First-principles data

Crystal & Space group & System & Method & Remark & Result \\
\hline
reaction Ru(EtCp)2* → Ru(EtCp)* + (EtCp)* on Ru(0001) precovered with 7.5 CO per nm² & - & surface cell area 1.59 nm² & harmonic transition-state theory on optB88-vdW//rev-vdW-DF2 & the same calculation in rev-vdW-DF2 missed its lab check on clean surfaces' barriers; DFT didn't follow the whole path; may be too fast, as any rise to the separated fragments isn't counted & log10 of the forward rate coefficient in s⁻¹ at 200 °C -0.9; log10 of the forward rate coefficient in s⁻¹ at 300 °C 1.4; log10 of the forward rate coefficient in s⁻¹ at 400 °C 3.1 \\
magnesium oxide (MgO) & - & scandium dopant on a magnesium site (Sc_Mg), charge 0, spin 1/2, about D4h symmetry, nucleus: O with 5 Mg at 2.08 to 2.13 Å and 1 Sc at 2.14 Å, 2.14 Å from the atom with the most spin, mean of 2 alike & PBEsol on HSE06 geometries & not a gapped ground state in this method & a_iso(¹⁷O) -16.7 MHz; ¹⁷O anisotropic HFCC A_aniso (A∥ = A_iso + 2A_aniso) -0.25 MHz; ¹⁷O NQCC 0.58 MHz; Voronoi spin population of the atom 0.003 electrons \\
antipolar orthorhombic (Pbca) Hf0.5Zr0.5O2 with Er on 6.25% of the cation sites and compensating vacancies on 1.56% of the O sites & - & clamped to the polar phase's (111) plane at +2% biaxial strain, in its own lowest orientation, one quasi-random Hf15Zr15Er2O63 cell & HSE06 on r2SCAN+rVV10 geometries & not checked against measurements; 4f levels left out & calculated electronic band gap (counting any defect levels) 5.16 eV \\
initially bare Si(111), with adatoms and rest atoms (2×2), after adsorbing 10.4 F per nm² & - & 1.53 nm² cell & HSE06//r2SCAN+rVV10 & a rebuilt layer, which a real surface needn't reach; r2SCAN+rVV10 missed its lab check on level shifts & change in vacuum level on surface modification, aligned to the potential in the slab interior 1.74 eV \\
the aqueous cleavage of the Si-Ge bond of Si(OH)3-Ge(GeH3)3 (a cluster model of SiGe) by OH⁻ & - & 3 further explicit waters, etchant at 1 mol/L, associative path & LC-ωPBE-D3(BJ)/SMD//B3LYP-D4 & this method missed its lab check & Gibbs free energy of the reactant complex relative to the separated reactants at 25 °C -10.6 kJ/mol; ΔG‡(TS1) vs. separated reactants (Si–O formation, 25 °C) 42.8 kJ/mol; free energy of intermediate 1 (adduct) at 25 °C with respect to the separated reactants 13.7 kJ/mol; ΔG of the second intermediate vs. separated reactants (bond broken, new group bound to the center, 25 °C) -34.5 kJ/mol; ΔG(separated reactants → H-transfer TS3) at 25 °C -22.3 kJ/mol; ΔG_PC relative to isolated reactants (T = 25 °C) -92.3 kJ/mol \\
oxidative addition of CH4 to Ir(hfac)(CO) in the gas phase, giving IrH(hfac)(CH3)(CO) & - & hfac: hexafluoroacetylacetonate & PW6B95-D3(BJ)//ωB97X-D3(BJ) & the same calculation in ωB97M-V missed its lab check on activation energies & enthalpy of the singlet transition state for step 2 of 2 relative to the separated reactants at 298 K -85.3 kJ/mol \\
single-atom Ni on monolayer h-BN & - & - & transition-state theory on PBEsol & the same calculation in r2SCAN+rVV10 missed its lab check on barriers; the prefactor is assumed, and may be tenfold off & single-path hopping rate in the most favourable direction at 25 °C 1.6e+07 s⁻¹; single-path hopping rate in the most favourable direction at 100 °C 2.6e+08 s⁻¹; single-path hopping rate in the most favourable direction at 250 °C 7.1e+09 s⁻¹; single-path hopping rate in the most favourable direction at 400 °C 4.7e+10 s⁻¹ \\
amorphous InGaZnO4 with 6.9 OH per nm² & - & band of the Ga-O stretch of OH bonded to Ga (the higher in wavenumber of 2 such; one mode per cell) at the reacting site before the step O-HfCl3* + H2O → O-HfCl2(OH)* + HCl (earlier: HfCl4 binds at O-H and loses Cl as HCl), 1.2 nm² cell & PBEsol & not checked against measurements; one small patch, and a learned potential made the glass; other bonds also changed, which the equation doesn't show & infrared band strength per cell for out-of-plane polarisation 18 km/mol \\
tetragonal (P42/nmc) HfO2 with Ho on 18.8% of the cation sites and compensating vacancies on 4.69% of the O sites & - & stress-free, one quasi-random Hf26Ho6O61 cell & HSE06 & not checked against measurements; the tetragonal cell is distorted, and is tetragonal only on average; nearer to cubic than to tetragonal & shortest cell edge in the pseudocubic setting 5.121 Å; intermediate pseudo-cubic cell parameter 5.129 Å; max(a_pc, b_pc, c_pc) 5.153 Å \\
amorphous oxide of In and Ga in the atomic ratio 3:1 & - & O atom (bonded to 3 In and 1 Ga at 1.89 to 2.37 Å), pristine, quenched model 7 & HSE06 on r2SCAN geometries & such values missed their lab check; a learned potential made the glass & ¹⁷O C_Q 4.24 MHz \\
Ir(111) slab with a p(2×2) array of O adatoms in threefold fcc positions (¼ monolayer) & - & surface Ir atom (bonded to 9 Ir, and to Cl of the adsorbate; 1.2 Å below the adsorbate-free surface's top heavy atom; one of 3 alike) beside reacted SOCl2 (split into ClOS (on Ir and O) and Cl (on Ir)), coverage = 0.98/nm2 & r2SCAN+rVV10 & other products may be lower & shortest Ir–Ir bond 2.62 Å; max. Ir-Ir bond distance 2.77 Å; bond length between surface Ir and adsorbate Cl 2.45 Å \\
monoclinic-phase HfO2 (-111), bare prior to replacing O with 2 Cl (3.1 per square nanometre) & - & recoil ejection of HfCl from the surface, collective outward surface-normal recoil of 25.31 eV on HfCl with its co-shared ligands, 4 Hf-O, 1 Hf-Cl and 1 Cl-Hf substrate bonds, Hf 2.33 Å below the highest atom, 1.31 nm² cell, 0 K, one trajectory, ejecta = kicked atoms and ligands that came along, less those that separated & r2SCAN molecular dynamics & - & force pulling the departing fragment back at t = 10.63 fs 5.93 eV/Å; force pulling the departing fragment back at t = 22.72 fs 6.71 eV/Å; force pulling the departing fragment back at t = 35.86 fs 6.46 eV/Å; force pulling the departing fragment back at t = 49.74 fs 6.63 eV/Å; force pulling the departing fragment back at t = 64.61 fs 5.97 eV/Å; force pulling the departing fragment back at t = 81.33 fs 3.92 eV/Å \\
a bilayer of MoSiGeN4 (N-Si-N-Mo-N-Ge-N from the bottom) on WSi2N4 in AbBcBbA CbBaBbC stacking & - & sites lettered from the bottom, anions in capitals, strained to a common lattice & HSE06 on r2SCAN+rVV10 geometries & not checked against measurements & absolute Γ-point VBM position (referenced to the vacuum above) -6.049 eV; layer 1 contribution to the VBM (layers counted from the bottom) 98 %; layer 2 contribution to the VBM (layers counted from the bottom) 2 %; CBM energy at the K point referenced to the top-surface vacuum level -4.217 eV; layer 1 character of the conduction-band minimum (bottom layer = 1) 0.00 %; layer 2 character of the conduction-band minimum (bottom layer = 1) 100 % \\
amorphous InGaZnO_x (In/Ga/Zn molar ratio 2/1/3) & - & In atom (bonded to 6 O; to 5 O without the defect; 3.06 Å from the defect) at an O vacancy (charge +2; the missing O was bonded to 2 In and 1 Zn; nearest metals Zn at 2.4 Å, Zn at 2.6 Å, In at 2.7 Å, In at 3.0 Å and In at 3.1 Å) & r²SCAN & not checked against measurements; a learned potential made the glass; without the cell's charged background, about 0.2 eV higher per unit of positive charge; with the core hole its sign may differ & initial-state indium 1s core-electron binding energy minus its mean value in the film without defects 0.41 eV; change in the atom's initial-state In 1s binding energy on introducing the defect 0.22 eV \\
indium gallium arsenide (InGaAs2) & - & knocked-on indium atom, single 10.9 eV PKA trajectory in CuAu-ordered zinc blende, 144-atom cell, T = 0 K, struck atom bonded to 4 As, kicked about 3° off [111] and 2° from the nearest bond, line passing 0.1 Å from the As atom 2.6 Å ahead & r2SCAN molecular dynamics & - & PKA displacement magnitude Δr(t = 75.88 fs) 1.10 Å; PKA displacement magnitude Δr(t = 114.81 fs) 1.12 Å; PKA displacement magnitude Δr(t = 167.12 fs) 1.32 Å; PKA displacement magnitude Δr(t = 249.62 fs) 1.67 Å; PKA displacement magnitude Δr(t = 377.12 fs) 1.13 Å; PKA displacement magnitude Δr(t = 557.12 fs) 0.50 Å \\
hydroxylated (101) face of α-cristobalite SiO2 with 4.9 OH nm⁻² present as single silanols & - & band of the O-H stretch of OH bonded to Si (one mode per cell) at the reacting site after the step Ge-O-H* + HfCl4 → Ge-O-HfCl3* + HCl (earlier: GeCl4 binds at O-H and loses Cl as HCl, then H2O replaces the grafted group's Cl with OH, releasing HCl (three times)), cell area 1.6 nm² & r2SCAN+rVV10 & not checked against measurements; the product may have lower forms & infrared band strength per cell for out-of-plane polarisation 7.3 km/mol \\
gaseous RuH4 & - & - & ωB97X-D3(BJ) & - & magnitude of the dipole moment 2.78 D \\
aqueous-phase intermediate of Si-N bond breaking in cluster Si(NHSiH3)(OH)2-NHSiH3 (Si3N4 model) by H2PO4⁻ & - & 3 further explicit waters, etchant at 1 mol/L, associative path; at this point: adduct & ωB97M-V/SMD//B3LYP-D4 & - & Si–N(leaving group) Wiberg bond index 0.37; net atomic charge of the silicon centre from intrinsic atomic orbitals 1.80 e; IAO charge on the leaving N -0.94 e \\
hydrogen interstitial defect in a-In-Sc-O, In/Sc = 5/1 & - & site-averaged & HISS & a learned potential made the glass; not checked against measurements & lowest single-hop barrier for proton transfer to another O, charge +1 0.72 eV \\
O at an interstitial site near the interface between the WS2 monolayer and its amorphous HfO2 overlayer & - & 0.1 Å into the monolayer WS2 from interface 1, bonded to 1 S at charge 0, bonded to 1 H + 1 Hf at charge -2 & HISS & one site in one model; the defect moves or rebonds away from this site; the same calculation in HSE06 missed its lab check & E_t − E_V (0/-2, ML WS2) 1.15 eV \\
alpha-aluminum oxide & - & gallium–lanthanum complex (Ga_Al–La_Al), charge -1, spin 1/2, about C1 symmetry, nucleus: Al with 6 O at 1.84 to 1.98 Å, 3.67 Å from the atom with the most spin & DD-PBE0 on HSE06 geometries & this charge is never the stable one; the isotropic part lacks core polarization & ²⁷Al isotropic hyperfine coupling constant 6.35 MHz; ²⁷Al anisotropic hyperfine constant b (A∥ = a + 2b) 0.36 MHz \\
NaCl-type ZnO with 16.7% Li and 16.7% Ga substitution on the cation sublattice & - & zero external stress, random alloy modelled by one Zn32Li8Ga8O48 SQS & r2SCAN+rVV10 & - & volume per cation 18.69 Å3 \\
oxidative addition IrCl3(g) + CH3OH(g) → IrH(CH3O)Cl3(g) & - & - & PW6B95-D3(BJ)//ωB97X-D3(BJ) & the same calculation in ωB97M-V missed its lab check on transition metals' reaction enthalpies; strong spin-orbit coupling is left out & ΔH_rxn at 298 K -25.7 kJ/mol \\
transition state for the gas-phase ligand-exchange reaction PtCl2(CO)2 + Al(C2H5)3 → Pt(C2H5)Cl(CO)2 + Al(C2H5)2Cl & - & singlet reaction channel & ωB97X-D3(BJ) & - & length of the developing aluminum–chlorine bond 2.32 Å; Mayer bond order of the developing aluminum–chlorine bond 0.52 \\
interstitial H near the SiO2/Al0.25Ga0.75N interfaces on both polar faces & - & 1.0 Å into the amorphous SiO2 from interface 1, the metal face, (0001), of Al0.25Ga0.75N against SiO2, bonded to 1 O at charge +1, bonded to 1 Ga at charge -1, Fermi level at the VBM of Al0.25Ga0.75N, against H2 molecules & HSE06 & one site in one model; not checked against measurements & defect formation energy E_f for q = +1 -2.92 eV; defect formation energy E_f for q = -1 2.74 eV \\
HZO (HfZrO4) & No. 7 & aluminum–fluorine complex (Al_Hf–F_O), ferroelectric orthorhombic phase with alternating (001) planes of Hf and Zr, q = -2, at the O site neighboring 2 Hf at 2.04–2.13 Å and 1 Zr at 2.17 Å & r²SCAN & such values missed their lab check, which had only other elements & initial-state shift in Zr 3d core-electron binding energy (ΔCEBE) from its perfect-crystal value, for a single atom 3.3 Å from the defect center -1.21 eV; initial-state shift in Zr 3d core-electron binding energy (ΔCEBE) from its perfect-crystal value, for a single atom 3.7 Å from the defect center -0.50 eV \\
amorphous InGaZnO_x (In/Ga/Zn molar ratio 1/1/4) & - & O atom (bonded to 2 In and 1 Zn; to 2 In and 2 Zn without the defect; 3.05 Å from the defect) at interstitial H (charge -1; as a hydroxyl; nearest metals Zn at 2.5 Å, Zn at 2.5 Å, In at 2.7 Å, Zn at 2.7 Å and Zn at 2.8 Å) & r²SCAN & such values missed their lab check; a learned potential made the glass; metals trap two of the electrons, and in HSE06 such forms are almost never as stable as charge +1; includes a lasting rearrangement of the glass & ¹⁷O C_Q 4.93 MHz; EFG asymmetry parameter η 0.56 \\
pristine (10-10) facet of β-phase Si3N4 & - & Ga atom (in CH3Ga; bonded to C, and to 2 N of the surface) of reacted GaMe3 (split into CH3Ga (on N) and 2 × CH3 (on Si)), coverage = 0.76/nm2 & PBEsol ΔSCF on r2SCAN+rVV10 geometries & its lab check passed, but had no case like this; its calibration, in a metal, may not carry over; other products may be lower & Ga 2p3/2 binding energy (referenced to the vacuum level of the adsorbate-free surface, calibrated to one measured line) 1123.68 eV \\
SiGe etching by aqueous OH⁻ plus N(CH3)4⁺ (cluster SiH(GeH3)2-GeH3, Si-Ge bond broken) & - & with 3 extra water molecules treated explicitly, 1 mol L⁻¹ preassembled etchant, via an associative pathway & ωB97M-V/SMD//B3LYP-D4 & this method missed its lab check; no saddle was found, so a constrained structure stands in for it & Gibbs free energy of TS2 (Si–Ge bond cleavage) relative to the separated reactants at 25 °C 27.0 kJ/mol \\
InAl3As4 & P-43m & Au on Al's site, an ordered alloy & DD-RSH-CAM & spin-orbit coupling matters here, and is left out; less sure for a partly filled d or f shell; a lower state may be missing & (+/0) CTL above the VBM 0.35 eV; (+/0) CTL below the CBM 1.90 eV; (0/−) CTL above the VBM 0.72 eV; (0/−) CTL below the CBM 1.53 eV \\
MgZnO2 (Pmc21) with Nb on 12.5% of the Zn sites (2.6×10²¹ cm⁻³) & - & ordered alloy, periodic array of neutral dopants, at the undoped r2SCAN lattice, site symmetry m, no spin-orbit coupling & TASK on r2SCAN geometries & not checked against measurements; the host is distorted throughout the cell; another form is close in energy, and other methods may prefer it & calculated lowest majority-spin in-gap impurity band centre, E − E_VBM 2.96 eV; calculated bottom of the lowest-lying majority-spin impurity band within the bandgap, relative to the VBM 2.54 eV; calculated top of the lowest majority-spin impurity band in the gap above the valence band edge 3.13 eV; degree of filling of the lowest majority-spin impurity band in the forbidden gap 100 %; localisation on the Nb atom of the lowest majority-spin in-gap impurity band 5 %; localisation on the atoms neighbouring Nb of the lowest majority-spin in-gap impurity band 2 % \\
aluminum nitride (AlN) & - & lithium–vacancy complex (Li_Al–v_N), charge +2, spin 1/2, about Cs symmetry, nucleus: Al with 4 N at 1.87 to 1.88 Å, 1.88 Å from the atom with the most spin & DD-PBE0 on HSE06 geometries & - & aluminum-27 nuclear quadrupole coupling eQV_zz/h -2.41 MHz; Voronoi spin population of the atom 0.000 electrons \\